crystal, space group, system, theory, result
HfNb2Pd15Si3, Cmmm, -1.6% uniaxial strain along [010], HSE06 hybrid DFT, average DOS within approximately ±0.4 eV of the Fermi level 0.439 states/eV per atom
Ba3Sr2CaPd3Ag3, C2, "(100) biaxial strain, ε = +2%", HSE06 hybrid DFT, average DOS within approximately ±0.4 eV of the Fermi level 0.436 states/eV per atom; energy difference ΔE with respect to the unstrained lattice 4.280 meV atom⁻¹; average of the two in-plane principal stresses (tension taken as positive) 1.033 GPa